First-principles data

Hf2GeNbO8 in Amm2, on the lattice of Hf2ZrNbO8 / DFT (PBEsol) / mean distance to the nearest neighbour 2.016 Å / mean distance from the Ge site to its 8 nearest neighbours 2.271 Å
Hf2Zr2Se3S5, sheet, +3% biaxial strain in its plane / DFT (PBE) / mean distance to the nearest neighbour 2.610 Å / height between the outermost atoms 3.163 Å / shortest distance from Hf to its first shell of neighbours 2.569 Å / longest distance from Hf to its first shell of neighbours 2.719 Å
Mo3Ru6Co in P3m1, trigonal, (0001) biaxial strain, ε∥ = -2.25%, ε⊥ = 0 / DFT (PBEsol) / mean distance to the nearest neighbour 2.589 Å / shortest distance from Co to its first shell of neighbours 2.491 Å / longest distance from Co to its first shell of neighbours 2.648 Å
lanthanum zirconate in Fd-3m, cubic, -3% strain along [110], no Poisson relaxation / DFT (PBEsol) / mean distance to the nearest neighbour 2.135 Å / shortest distance from O to its first shell of neighbours 2.062 Å / longest distance from O to its first shell of neighbours 2.312 Å
IrPt3Si4 in Pm, monoclinic, +3% shear, axes [001] and [010] / DFT (PBE) / mean distance to the nearest neighbour 2.420 Å / shortest distance from Pt to its first shell of neighbours 2.414 Å / longest distance from Pt to its first shell of neighbours 2.996 Å
WAl in P4/mmm, tetragonal, in the TiAl lattice / DFT (PBE) / mean distance to the nearest neighbour 2.822 Å / mean distance from the W site to its 12 nearest neighbours 2.842 Å
bismuth selenobromide in Pnma, orthorhombic, +1.6% strain along [100], no Poisson relaxation / PBE+D3(BJ) / mean distance to the nearest neighbour 2.860 Å / shortest distance from Br to its first shell of neighbours 3.066 Å / longest distance from Br to its first shell of neighbours 3.066 Å
In3AlP3Sb in Pmm2, on the lattice of In3AlAs3Sb / DFT (PBEsol) / mean distance to the nearest neighbour 2.558 Å / mean distance from the P site to its 4 nearest neighbours 2.603 Å
titanium orthosilicate in Pmma, orthorhombic, (001) biaxial strain, ε∥ = +2.25%, ε⊥ = 0 / DFT (PBE) / mean distance to the nearest neighbour 1.711 Å / shortest distance from Si to its first shell of neighbours 1.653 Å / longest distance from Si to its first shell of neighbours 1.659 Å
TaW2MoS8 in Pmm2, +6.75% shear strain between [100] and [001] / r2SCAN+D3(BJ) / mean distance to the nearest neighbour 2.391 Å / shortest distance from Ta to its first shell of neighbours 2.408 Å / longest distance from Ta to its first shell of neighbours 2.458 Å
Hf2ZrNbO8 in P-4m2, tetragonal, +1.5% strain along [110], no Poisson relaxation / r2SCAN meta-GGA / mean distance to the nearest neighbour 2.059 Å / shortest distance from Zr to its first shell of neighbours 2.072 Å / longest distance from Zr to its first shell of neighbours 2.072 Å
CdMnS2 in R-3m, rhombohedral, in the CdMnSe2 lattice / DFT (PBE) / mean distance to the nearest neighbour 2.762 Å / mean distance from the S site to its 6 nearest neighbours 2.796 Å